Calculated properties

Formula, Symmetry, Case, Theory, Result
rhombohedral perovskite AlLaO3, -, "H_i–H_i pair, charge +2, Ci symmetry", PBEsol at r2SCAN's lattice, bond length H-O (the 2nd shortest at the defect) 1.000 Å; distance H···O (to the nearest acceptor that the other of the defect's two H faces) 1.8 Å; bond length H-O (the shortest at the defect) 1.000 Å; distance H···O (to the nearest acceptor that one of the defect's two H faces) 1.796 Å
o-HfO2, "Pca2_1, #29", "Mg_Hf–H_i pair, charge -1, C1 symmetry", RPBE at r2SCAN's lattice, bond length H-O (at the defect) 0.976 Å; distance H···O (to the nearest acceptor that the defect's H faces) 2.094 Å
α-quartz GeO2, "P3_121, #152", "H_i defect, charge +1, C1 symmetry", r2SCAN, bond length H-O (at the defect) 0.994 Å; distance H···O (to the nearest acceptor that the defect's H faces) 1.999 Å; net spin moment 0 μB